Relaxed structures from a DFT study of cyclo[C(CHCH3)CHCHCHCH] adsorbed on Ni/Si-terminated NiSi(010) (axes b < a < c)

They can include metastable forms and reference structures, such as a clean host or a free molecule. Learned potentials proposed many of the starting structures, and made any amorphous part.

A slab (C7H8Ni40Si40), relaxed in rev-vdW-DF2 with the first 32 atoms held:
95
Lattice="11.2008 0 0 -5.6004 10.3126 0 0 0 25" pbc="T T F"
Ni 1.742 0.04 6
Ni 7.342 0.04 6
Si -0.473 0.931 6
Si 5.128 0.931 6
Ni 1.058 2.618 6
Ni 6.659 2.618 6
Si 3.273 3.509 6
Si 8.873 3.509 6
Ni 1.742 5.196 6
Ni 7.343 5.196 6
Si -0.473 6.087 6
Si 5.128 6.087 6
Ni 1.058 7.774 6
Ni 6.659 7.774 6
Si -2.328 8.666 6
Si 3.273 8.666 6
Si 2.328 1.647 7.682
Si 7.928 1.647 7.682
Ni -1.058 2.538 7.682
Ni 4.542 2.538 7.682
Si 0.473 4.225 7.682
Si 6.073 4.225 7.682
Ni -1.742 5.117 7.682
Ni 3.858 5.117 7.682
Si -3.273 6.803 7.682
Si 2.328 6.803 7.682
Ni -1.058 7.695 7.682
Ni 4.542 7.695 7.682
Si 0.473 9.382 7.682
Si 6.073 9.382 7.682
Ni -1.742 10.273 7.682
Ni 3.858 10.273 7.682
Si 8.824 3.479 9.316
Ni 1.77 5.206 9.349
Si -0.409 6.106 9.285
Ni 6.635 7.788 9.348
Si -2.342 8.689 9.322
Ni 7.359 0.039 9.377
Ni 1.743 0.058 9.352
Si -0.466 0.931 9.362
Si 5.139 0.947 9.35
Ni 1.075 2.637 9.406
Ni 6.644 2.631 9.364
Si 3.29 3.515 9.368
Ni 7.303 5.199 9.376
Si 5.108 6.085 9.368
Ni 1.085 7.799 9.365
Si 3.289 8.669 9.363
Ni -1.762 5.117 10.828
Ni -1.047 7.699 10.944
Si 2.374 1.637 11.05
Si 7.969 1.637 11.022
Ni -1.076 2.545 11.001
Si 0.417 4.298 11.015
Si -3.215 6.842 10.957
Si 6.06 9.365 11.031
Ni -1.704 10.276 11.005
Ni 4.527 2.542 11.078
Si 6.037 4.232 11.094
Ni 3.862 5.107 11.091
Si 2.315 6.784 11.067
Ni 4.515 7.678 11.06
Si 0.474 9.359 11.056
Ni 3.897 10.259 11.081
Ni 1.773 0.048 12.546
Ni 7.368 0.045 12.548
Ni 1.027 2.692 12.46
Ni 7.415 5.282 12.5
Ni 6.768 7.827 12.511
Si 5.262 0.902 12.649
Ni 6.726 2.645 12.552
Si -0.671 6.038 12.62
Si -0.347 0.932 12.654
Si 3.145 3.544 12.723
Si 8.849 3.535 12.651
Ni 1.584 5.285 12.679
Si 5.245 6.159 12.697
Ni 0.961 7.716 12.677
Si -2.305 8.636 12.687
Si 3.191 8.607 12.7
C 4.22 6.321 14.356
C 3.382 7.626 14.366
C 1.929 7.169 14.48
C 3.667 3.793 14.591
C 3.24 5.215 14.593
H 4.759 3.712 14.713
C 1.943 5.726 14.726
H 1.222 7.799 15.04
H 1.098 5.176 15.146
H 4.982 6.308 15.157
H 3.678 8.306 15.181
H 1.836 2.845 15.315
H 3.277 1.821 15.408
C 2.916 2.853 15.53
H 3.059 3.151 16.582

A slab (C7H8Ni40Si40), relaxed in rev-vdW-DF2 with the first 32 atoms held:
95
Lattice="11.2008 0 0 -5.6004 10.3126 0 0 0 25" pbc="T T F"
Ni 1.742 0.04 6
Ni 7.342 0.04 6
Si -0.473 0.931 6
Si 5.128 0.931 6
Ni 1.058 2.618 6
Ni 6.659 2.618 6
Si 3.273 3.509 6
Si 8.873 3.509 6
Ni 1.742 5.196 6
Ni 7.343 5.196 6
Si -0.473 6.087 6
Si 5.128 6.087 6
Ni 1.058 7.774 6
Ni 6.659 7.774 6
Si -2.328 8.666 6
Si 3.273 8.666 6
Si 2.328 1.647 7.682
Si 7.928 1.647 7.682
Ni -1.058 2.538 7.682
Ni 4.542 2.538 7.682
Si 0.473 4.225 7.682
Si 6.073 4.225 7.682
Ni -1.742 5.117 7.682
Ni 3.858 5.117 7.682
Si -3.273 6.803 7.682
Si 2.328 6.803 7.682
Ni -1.058 7.695 7.682
Ni 4.542 7.695 7.682
Si 0.473 9.382 7.682
Si 6.073 9.382 7.682
Ni -1.742 10.273 7.682
Ni 3.858 10.273 7.682
Si -0.452 0.914 9.335
Si 5.132 0.93 9.348
Ni 6.632 2.629 9.344
Si 8.805 3.502 9.3
Si -0.405 6.119 9.281
Ni 6.625 7.78 9.349
Si -2.341 8.698 9.329
Ni 1.74 0.053 9.364
Ni 7.338 0.056 9.401
Ni 1.08 2.623 9.376
Si 3.285 3.514 9.354
Ni 1.786 5.207 9.359
Ni 7.304 5.206 9.385
Si 5.099 6.076 9.388
Ni 1.086 7.802 9.359
Si 3.287 8.66 9.38
Ni -1.72 5.147 10.835
Ni -1.079 2.536 10.898
Ni 4.534 2.528 11.03
Si 0.407 4.256 10.952
Si -3.22 6.854 10.951
Ni -1.066 7.708 10.958
Si 0.441 9.383 11.05
Si 6.014 9.354 11.019
Ni -1.719 10.285 11.047
Ni 3.844 10.283 11.017
Si 2.348 1.639 11.073
Si 7.939 1.733 11.072
Si 6.094 4.145 11.111
Ni 3.898 5.083 11.135
Si 2.345 6.766 11.066
Ni 4.504 7.654 11.131
Ni 7.493 5.26 12.425
Ni 1.713 0.03 12.525
Ni 7.323 0.123 12.509
Ni 0.942 2.676 12.472
Ni 1.625 5.211 12.532
Ni 0.994 7.768 12.548
Ni 6.707 7.791 12.518
Si -0.406 0.893 12.621
Si 9.045 3.601 12.636
Si -2.383 8.631 12.648
Si 5.211 1.025 12.666
Si 3.099 3.474 12.668
Si -0.525 6.023 12.655
Si 5.304 6.024 12.731
Si 3.11 8.67 12.661
Ni 6.865 2.732 12.854
C 4.709 1.661 14.434
C 3.992 3.026 14.371
C 5.031 4.051 14.635
C 4.791 5.487 14.604
H 3.715 5.716 14.678
C 6.142 2.012 14.757
C 6.284 3.421 14.847
H 4.235 0.921 15.095
H 3.164 3.104 15.098
H 6.844 1.292 15.177
H 7.17 3.934 15.215
H 6.705 6.216 15.381
H 5.389 7.399 15.448
C 5.628 6.332 15.569
H 5.423 6.045 16.614

A slab (C7H8Ni40Si40), relaxed in rev-vdW-DF2 with the first 32 atoms held:
95
Lattice="11.2008 0 0 -5.6004 10.3126 0 0 0 25" pbc="T T F"
Ni 1.742 0.04 6
Ni 7.342 0.04 6
Si -0.473 0.931 6
Si 5.128 0.931 6
Ni 1.058 2.618 6
Ni 6.659 2.618 6
Si 3.273 3.509 6
Si 8.873 3.509 6
Ni 1.742 5.196 6
Ni 7.343 5.196 6
Si -0.473 6.087 6
Si 5.128 6.087 6
Ni 1.058 7.774 6
Ni 6.659 7.774 6
Si -2.328 8.666 6
Si 3.273 8.666 6
Si 2.328 1.647 7.682
Si 7.928 1.647 7.682
Ni -1.058 2.538 7.682
Ni 4.542 2.538 7.682
Si 0.473 4.225 7.682
Si 6.073 4.225 7.682
Ni -1.742 5.117 7.682
Ni 3.858 5.117 7.682
Si -3.273 6.803 7.682
Si 2.328 6.803 7.682
Ni -1.058 7.695 7.682
Ni 4.542 7.695 7.682
Si 0.473 9.382 7.682
Si 6.073 9.382 7.682
Ni -1.742 10.273 7.682
Ni 3.858 10.273 7.682
Si -0.406 0.961 9.282
Ni 6.621 2.622 9.348
Si 8.854 3.538 9.325
Si -0.469 6.088 9.345
Si 5.153 6.073 9.332
Ni 1.032 7.787 9.342
Si 3.206 8.661 9.3
Ni 1.786 0.05 9.356
Ni 7.304 0.05 9.384
Si 5.095 0.916 9.394
Ni 1.087 2.643 9.363
Si 3.289 3.502 9.38
Ni 1.739 5.212 9.4
Ni 7.34 5.21 9.362
Ni 6.683 7.783 9.377
Si -2.312 8.674 9.357
Ni 3.88 10.304 10.84
Ni 4.528 7.698 10.896
Si 7.973 1.694 10.956
Ni -1.075 2.549 10.953
Si 0.429 4.231 11.037
Si 6.017 4.194 11.021
Ni -1.726 5.125 11.04
Ni 3.848 5.132 11.011
Ni -1.064 7.684 11.031
Si 6.016 9.418 10.961
Si 2.344 1.601 11.066
Ni 4.505 2.495 11.134
Si -3.252 6.794 11.069
Si 2.344 6.892 11.062
Si 0.49 9.308 11.111
Ni -1.699 10.239 11.154
Ni 7.484 0.102 12.434
Ni 0.987 2.619 12.526
Ni 6.703 2.631 12.528
Ni 7.314 5.186 12.525
Ni 1.714 5.284 12.493
Ni 6.553 7.833 12.474
Ni 1.632 0.053 12.552
Si 3.1 3.529 12.628
Si 8.814 3.471 12.649
Si 5.198 6.055 12.618
Si 3.44 8.755 12.632
Si 10.677 0.873 12.652
Si -0.399 6.177 12.662
Si -2.489 8.618 12.671
Si 5.295 0.87 12.764
Ni 1.261 7.878 12.837
C -0.884 6.806 14.438
C -1.603 8.171 14.39
H 2.63 0.419 14.529
C 4.821 0.315 14.658
C 0.556 7.151 14.734
C -0.56 9.188 14.654
C 0.698 8.561 14.826
H 3.401 1.891 15.147
H -1.348 6.065 15.103
H -2.441 8.24 15.105
C 3.465 0.794 15.159
H 5.643 0.823 15.188
H 1.261 6.432 15.15
H 1.582 9.084 15.189
H 3.28 0.443 16.188

A slab (C7H8Ni40Si40), relaxed in rev-vdW-DF2 with the first 32 atoms held:
95
Lattice="11.2008 0 0 -5.6004 10.3126 0 0 0 25" pbc="T T F"
Ni 1.742 0.04 6
Ni 7.342 0.04 6
Si -0.473 0.931 6
Si 5.128 0.931 6
Ni 1.058 2.618 6
Ni 6.659 2.618 6
Si 3.273 3.509 6
Si 8.873 3.509 6
Ni 1.742 5.196 6
Ni 7.343 5.196 6
Si -0.473 6.087 6
Si 5.128 6.087 6
Ni 1.058 7.774 6
Ni 6.659 7.774 6
Si -2.328 8.666 6
Si 3.273 8.666 6
Si 2.328 1.647 7.682
Si 7.928 1.647 7.682
Ni -1.058 2.538 7.682
Ni 4.542 2.538 7.682
Si 0.473 4.225 7.682
Si 6.073 4.225 7.682
Ni -1.742 5.117 7.682
Ni 3.858 5.117 7.682
Si -3.273 6.803 7.682
Si 2.328 6.803 7.682
Ni -1.058 7.695 7.682
Ni 4.542 7.695 7.682
Si 0.473 9.382 7.682
Si 6.073 9.382 7.682
Ni -1.742 10.273 7.682
Ni 3.858 10.273 7.682
Ni 7.368 0.049 9.35
Si 5.145 0.953 9.321
Ni 6.66 2.638 9.35
Si 3.265 3.529 9.35
Si -0.419 6.061 9.311
Ni 6.63 7.787 9.348
Si -2.392 8.682 9.286
Ni 1.717 0.059 9.367
Si -0.485 0.935 9.36
Ni 1.044 2.623 9.377
Si 8.867 3.505 9.36
Ni 1.76 5.209 9.367
Ni 7.327 5.21 9.4
Si 5.108 6.095 9.373
Ni 1.101 7.783 9.376
Si 3.299 8.659 9.371
Ni -1.042 7.692 10.828
Ni -1.756 10.282 10.947
Si 2.324 1.623 11.048
Si 7.941 1.633 11.034
Ni 4.509 2.541 10.994
Si 0.424 4.22 11.018
Si 6.031 4.218 11.047
Ni -1.729 5.13 10.989
Si -3.229 6.874 11.017
Si 0.41 9.423 10.958
Ni -1.096 2.521 11.081
Ni 3.878 5.126 11.096
Si 2.364 6.816 11.094
Ni 4.54 7.679 11.106
Si 6.082 9.359 11.066
Ni 3.885 10.255 11.057
Ni 7.23 0.093 12.511
Ni 1.031 2.628 12.538
Ni 6.628 2.631 12.547
Ni 1.67 5.222 12.546
Ni 7.372 5.264 12.465
Ni 0.984 7.866 12.496
Si 3.138 3.47 12.626
Si -0.457 6.12 12.638
Si -2.136 8.613 12.618
Si -0.392 0.876 12.692
Si 5.105 0.907 12.685
Si 8.752 3.509 12.658
Ni 6.803 7.862 12.681
Si 3.159 8.746 12.708
Ni -3.763 10.298 12.676
Si 5.254 6.105 12.757
C 4.193 8.908 14.364
C 5.009 10.23 14.364
C -4.726 9.808 14.476
C 5.205 7.825 14.595
C 4.835 6.384 14.65
H 2.646 6.483 14.666
C 6.489 8.366 14.723
H 1.557 0.138 15.052
H -3.861 7.829 15.149
H 10.297 0.6 15.171
H 5.638 5.817 15.153
H 3.443 8.89 15.174
H 3.325 4.97 15.291
C 3.478 6.057 15.254
H 3.394 6.446 16.284
